Simulation summary

DFT (r2SCAN) gives MoCu3RuNi3 (space group Amm2) a crystal density of 9.710 g/cm^3, an average nearest-neighbor distance of 2.514 angstrom, a lattice parameter a of 8.398 angstrom, a cell length b of 5.155 angstrom and a lattice parameter c of 8.907 angstrom.
rMS-RPBEl predicts that cubic SrVO₃ (applied [110]–[001] shear of +4.5%) has a calculated band gap of 0.00 eV.
MS1 gives Cr4NbGa3 (space group I4/mmm) (remark: doubtful: it includes the strain energy of another functional's geometry) a ΔEf of -0.05 eV per atom.
hybrid DFT (HSE06) predicts that TiMnTe4 (space group C2/m) (at 8 GPa) has a calculated band gap of 0.00 eV.
PET-OMAD-S (machine-learned potential) predicts that ordered In₀.₄Ga₀.₆As₀.₆Sb₀.₄ (space group #160) has a compression modulus of 51 GPa.
rMGGAC predicts that SrAg₂S₂ (space group #139) has a calculated smallest direct gap of 1.625 eV.
hybrid DFT (HSE06) predicts that RbRaF6 (space group P-3) (remark: doubtful: the cells may differ in a second way, such as a distortion that only some of them made, so their differences needn't come from the stated change) has a DOS near EF (about ±0.4 eV) of 0.567 states/eV per atom.
DFT (LDA) predicts that Li₃NpS₄ (space group #47) has a DOS near EF (about ±0.4 eV) of 0.848 states/eV per atom, an electron spin polarization in an energy window around EF of 82.17 % and a largest on-site spin moment of 2.525 μB.
EAM (force field) predicts that L12 trinickel aluminide ([111] axis strained uniaxially by -1.6%) has a ΔE vs. the undeformed cell of 2.860 meV/atom and a uniaxial stress (tension positive) of -5.209 GPa.
sX-LDA predicts that Sn2ZnCdTe4 (space group P3m1) (+2% biaxial strain in the (0001) plane, other dimensions held) has a calculated band gap of 0.45 eV.
DFT-PBEsol predicts that ordered Mg₀.₂₅Cd₀.₇₅Te (space group #121) (under biaxial strain of +0.75% in the (110) plane) has a volume per atom of 34.3 A^3/atom.
optB88-vdW gives Nb₂Sn₃Te₁₀ (space group #12) (remark: doubtful: it includes the strain energy of another functional's geometry) a ΔEf of -0.18 eV per atom.